Computed values

With r2SCAN meta-GGA, we obtain for orthorhombic TaPt2 in Immm a bulk modulus B0 of 277 GPa.

With r2SCAN meta-GGA, we obtain for tetragonal ordered Cs0.5Na0.5H in P4/nmm a bulk modulus B0 of 14 GPa.

With r2SCAN meta-GGA, we obtain for hexagonal NbCoGe in P6_3mc (spin-paired calculation) a bulk modulus B0 of 181 GPa.

With r2SCAN meta-GGA, we obtain for trigonal sodium gallium hydride (NaGaH4) in P3_121 a bulk modulus B0 of 14 GPa.

With r2SCAN+rVV10, we obtain for TlAgCdSe2 in P21/c a bulk modulus B0 of 41 GPa.

With r2SCAN+U, we obtain for orthorhombic MnRhIr2O5F3 in Pmn2_1 a bulk modulus B0 of 173 GPa.

With r2SCAN meta-GGA, we obtain for Gd2Rh11H7 in P4/mmm a bulk modulus B0 of 166 GPa.

Calculations on cubic Nd2MgSiO6 in Fm-3m (spin-paired calculation) with DFT (PBE) yield a bulk modulus B0 of 183 GPa.